## BiLaO₃ (R3c)
DFT (PBEsol) results
density: 7.902 g/cm3
average nearest-neighbor distance ⟨d_NN⟩: 2.287 Å
cell parameter a: 6.235 Å
c-axis lattice parameter: 14.83 Å
average nearest-neighbor distance at the 6-coordinate La site: 2.427 Å

## LiAuB2C2 (P-3m1)
DFT (PBE) results
density: 6.005 g/cm3
average nearest-neighbor distance ⟨d_NN⟩: 1.889 Å
cell parameter a: 2.719 Å
c-axis lattice parameter: 10.78 Å
average nearest-neighbor distance at the 18-coordinate Au site: 3.547 Å